Computed values

DFT-r2SCAN gives TlCu3O2 (thallium copper oxide) (space group No. 3) a theoretical electronic band gap of 0.30 eV.

revPBE0 gives Mg4Zn3O7 (magnesium zinc oxide) (space group No. 139) a theoretical electronic band gap of 4.42 eV.

DFT-PBEsol gives 2H delafossite YCuO2 (ε = +1.6% along [0001], all other strain components zero) a theoretical electronic band gap of 2.64 eV. As measured, unstrained YCuO2 (phase not stated) has an optical gap of 3.5 eV.

HSE06+D3(BJ) predicts that ScBiSe2Cl2 (space group No. 8) has a theoretical electronic band gap of 2.71 eV.

DFT-r2SCAN gives La2SSeH2 (space group No. 164) (cell parameters taken from Y2SSeH2) a theoretical electronic band gap of 2.48 eV.

r2SCANh+SOC predicts that In3Ga5P2As6 (space group No. 160) (at 3 GPa) has a theoretical electronic band gap of 0.88 eV.

HSEsol predicts that Zr2NiGe (zirconium nickel germanide) (space group No. 11) has a theoretical electronic band gap of 0.00 eV.

B3LYP gives ZrGe2C3 (space group No. 44) a theoretical electronic band gap of 2.13 eV.

DFT-r2SCAN predicts that intermetallic K3RbSr4Bi4 (space group No. 107) has a theoretical electronic band gap of 1.12 eV.

r2SCAN+rVV10 gives intermetallic Ni2InSn (space group No. 187) a theoretical electronic band gap of 0.00 eV.

DFT-HSE06 predicts that In3AlN4 (indium aluminum nitride) (space group No. 166) has a theoretical electronic band gap of 1.85 eV.

LAK gives FeB-type TiSi ((001) biaxial strain, ε_∥ = +1%, ε_⊥ = 0) a theoretical electronic band gap of 0.00 eV. In experiments on unstrained TiSi (Pnma), the band gap is 0 eV (metallic, no gap).

GAM predicts that Zr2CoSi2 (zirconium cobalt silicide) (space group No. 12) (under uniaxial strain of -3% in the [100] direction) has a theoretical electronic band gap of 0.00 eV.

r2SCAN+D3(BJ) predicts that FeAs2O (space group No. 26) (under uniaxial strain of -3.6% in the [100] direction) has a theoretical electronic band gap of 0.70 eV.

CAM-B3LYP predicts that Li6Cl2I3Br (space group P1) has a theoretical electronic band gap of 7.99 eV.

DFT-PBEsol predicts that Nb3Cr (space group P4/mmm) has a theoretical electronic band gap of 0.00 eV.